First-principles data

| formula | symmetry | case | method | remark | result |
|---|---|---|---|---|---|
| orthorhombic CuPd3Ba4 | Pmm2 | palladium-site gold (site 1 of 3), substituted fraction x = 1/12 | r²SCAN | - | lattice constant a 4.466 angstrom; lattice constant b 4.680 angstrom; c lattice constant 12.00 angstrom; average distance from the dopant site to its 2 nearest neighbors 2.930 angstrom; volume change per atom 0.687 % |
| beta-KP2SbSe6 | - | neutral selenium on the antimony site, 40-atom cell, μi = μi(pure element) | MACE-MPA-0 (machine-learned potential) | - | defect formation enthalpy ΔHf 1.3 eV |
| GaInO3 II | - | gallium-site nickel, substituted fraction x = 1/8 | r2SCAN+rVV10 | - | energy of substitution 3.8 eV |
| hexagonal Sn3Pt2 | P63/mmc | - | revTPSS | - | N(E) within ~0.4 eV of EF 0.325 states/eV per atom |
| MgY2CoO6 | R-3 | (11-20) surface, 8.1 Å film | GGA-PBEsol | - | WF 5.6 eV |
| Y8As4PSe3 | R-3m | neutral As vacancy (site 2 of 2), 32-atom cell | HSE | - | N(E) within ~0.4 eV of EF 0.290 states/eV per atom |
| trigonal Au6GeBi2 (0001) surface | P-3m1 | 17.4 Å thin film | HSE | - | N(E) within ~0.2 eV of EF 0.289 states/eV per atom |
| MnWN2 | P63/mmc | Cr substituting for W, 1 in 8 | GGA-PBEsol | - | N(E) within ~0.4 eV of EF 0.452 states/eV per atom; spin polarization P close to the Fermi level -4.92 %; largest atomic spin magnetic moment 2.195 μB |
| hexagonal MoNbN2 | P-6m2 | neutral niobium-site vacancy, 36-atom cell, μi = μi(pure element) | HSE | doubtful: it includes the strain energy of another functional's geometry | defect formation enthalpy ΔHf 1.2 eV |
| monoclinic Ti5NaSe8 | C2/m | neutral native selenium interstitial, 28-site supercell | r2SCAN+SOC | - | N(E) within ~0.4 eV of EF 0.627 states/eV per atom |
| YSc5P6 | C2/m | (010) surface, 11.3 Å film | N12 | - | N(E) within ~0.2 eV of EF 0.233 states/eV per atom |
| perovskite-type Rh3TbB | - | neutral terbium-site vacancy, 35-site supercell | SOGGA | - | N(E) within ~0.4 eV of EF 1.763 states/eV per atom; spin polarization P close to the Fermi level -67.30 %; total magnetization of the cell 39.59 μB; largest atomic spin magnetic moment 5.944 μB |
| monoclinic Hf2Se3 (010) surface | P21/m | 3.7 Å thin film | GGA-PBEsol | - | N(E) within ~0.2 eV of EF 0.593 states/eV per atom |
| tetragonal Ag5Y4Mg | P4/mmm | neutral silver-site vacancy (site 3 of 3), 40-site supercell | r2SCAN+D3(BJ)-ATM | - | N(E) within ~0.4 eV of EF 0.670 states/eV per atom |
| tetragonal CoIrGe4 | P4/mmm | - | MACE-MPA-0 (machine-learned potential) | - | Voigt–Reuss–Hill shear modulus 31.31 GPa; isotropic Young's modulus in the Voigt–Reuss–Hill (VRH) scheme 86.89 GPa; elastic stiffness constant C11 165.5 GPa; elastic stiffness constant C12 99.70 GPa; elastic stiffness constant C13 112.5 GPa; elastic stiffness constant C33 184.3 GPa |
| orthorhombic PtPdMg4H8 | Cmmm | - | TM | - | theoretical band gap Eg 0.0 eV |